tetragonal ordered Mg0.75Zn0.25Ag (I4/mmm, no. 139) by r2SCAN -> states at the Fermi level per eV per atom of its element (Ag 4d) 0.029, states at the Fermi level per eV per atom of its element (Zn 3d) 0.004